Calculated properties

4H-silicon carbide, Sc on the C site (Sc_C), 4H structure, Sc relaxed to an interstitial-like position next to the vacant hexagonal carbon site, defect charge +1, excluding scattering by free carriers, mean over crystal directions by HSE06 (partly with r²SCAN force constants) + T-matrix and Boltzmann transport (remark: the same calculation in r2SCAN missed its lab check on dopants that give free carriers; the defect's scattering is probably a little low; from a small supercell, whose images affect the defect strongly) => phonon thermal conductivity at 300 K and a defect density of 1 × 10¹⁷ cm⁻³ 470 W/m·K, kL (300 K, defect conc. 1e18 cm⁻³) 454 W/m·K, κph (T = 300 K, n_def = 1 × 10¹⁹ cm⁻³) 358 W/m·K, lattice thermal conductivity at 300 K for a defect concentration of 1 × 10²⁰ cm⁻³ 186 W/m·K